Computed values

formula & space group & functional & DOS near E$_F$ (about ±0.2 eV) [states/eV per atom] & largest local spin magnetic moment μ$_{spin}$ [μB] & max. abs. orbital moment on a single atom [μB] \\
\hline
ZrNi$_7$ & P$\bar{6}$m2 & PBEsol+SOC & 1.572 & 0.268 & 0.031 \\